First-principles data

* SrO-terminated tetragonal SrTiO₃(001), hydroxylated with 3.3 two-Sr-bridging OH and 3.3 lattice OH per nm², with WF₆ adsorbed, molecularly adsorbed at 0.83 per nm²: HSE06-D3//r2SCAN+rVV10 (remark: not checked against measurements; the real surface's reconstruction is left out; the surface is metastable, as it has a lower form; a bond of the surface opens) adsorption energy (negative if bound) -3.45 eV
* TiSi₂ (#63), one S atom captured by the Si monovacancy, most stable of the nonequivalent Si vacancy sites, S with 8 Si and 4 Ti neighbors: PBEsol on rescaled r2SCAN geometries (remark: not checked against measurements; includes the vacancy's move to another kind of site) E_b of interstitial S to the vacancy (no ZPE, E_b > 0 for attraction) 4.82 eV, trapping energy of interstitial sulfur at the vacancy (positive if trapping is favourable, including r2SCAN zero-point energy) 4.85 eV